First-principles data

| Compound | Space group | System | Method | Result |
|---|---|---|---|---|
| fluorite-type VH2 | - | -0.5% biaxial strain parallel to (001) | DFT (PBE) | ρ_0λ within the basal plane 7.245 10⁻¹⁶ Ω m²; c-axis resistivity scaling figure of merit (ρ_0λ) 7.031 10⁻¹⁶ Ω m²; strain energy 0.385 meV/atom; mean biaxial stress (tension positive) -1.618 GPa |
| gamma TiAl | - | - | DFT (PBE) | ρ_0λ within the basal plane 8.250 10⁻¹⁶ Ω m²; c-axis resistivity scaling figure of merit (ρ_0λ) 10.34 10⁻¹⁶ Ω m² |
| omega-Ti | - | - | DFT (PBE) | ρ_0λ within the basal plane 15.85 10⁻¹⁶ Ω m²; c-axis resistivity scaling figure of merit (ρ_0λ) 17.56 10⁻¹⁶ Ω m² |
| Al2SbP | R-3m | - | DFT (PBEsol) | ρ_0λ within the basal plane 9.934 10⁻¹⁶ Ω m²; c-axis resistivity scaling figure of merit (ρ_0λ) 13.88 10⁻¹⁶ Ω m² |
| fcc Ag | - | biaxially strained by -3% in the (001) plane, cell otherwise fixed | PBE+D3(BJ) | ρ_0λ within the basal plane 8.159 10⁻¹⁶ Ω m²; c-axis resistivity scaling figure of merit (ρ_0λ) 8.092 10⁻¹⁶ Ω m²; strain energy 24.84 meV/atom; mean biaxial stress (tension positive) -8.492 GPa |
| hcp Mg | - | - | DFT (PBEsol) | ρ_0λ within the basal plane 9.718 10⁻¹⁶ Ω m²; c-axis resistivity scaling figure of merit (ρ_0λ) 8.838 10⁻¹⁶ Ω m² |
| B1 LaS | - | -1% biaxial strain parallel to (001) | DFT (PBEsol) | ρ_0λ within the basal plane 10.65 10⁻¹⁶ Ω m²; c-axis resistivity scaling figure of merit (ρ_0λ) 11.17 10⁻¹⁶ Ω m²; strain energy 3.811 meV/atom; mean biaxial stress (tension positive) -2.579 GPa |
| fcc Pd | - | +2.25% biaxial strain parallel to (001) | DFT (r2SCAN) | ρ_0λ within the basal plane 4.399 10⁻¹⁶ Ω m²; c-axis resistivity scaling figure of merit (ρ_0λ) 4.455 10⁻¹⁶ Ω m²; strain energy 4.343 meV/atom; mean biaxial stress (tension positive) 1.743 GPa |